Simulation summary

We ran r2SCAN on Zr₅O₂(112) surface [C2/c, no. 15] and found that its workfunction is 3.64 eV. When the (11-20) surface of Fe2Zn [P-3m1] is calculated with r2SCAN, the workfunction is 4.67 eV.